Calculated properties

crystal & system & theory & remark & thermodynamic transition level ε(+2/+1) referenced to the valence band maximum of monoclinic HfO2 [eV] \\
\hline
an O vacancy with added 2 F near the interface of monoclinic HfO2(001) on amorphous SiO2 & 0.6 Å into the amorphous SiO2 from interface 1 & HISS & one site in one model; a metastable level in HSE06; involves a charge at which the stack's own anions bond to each other; the same calculation in HSE06 missed its lab check & 1.76 \\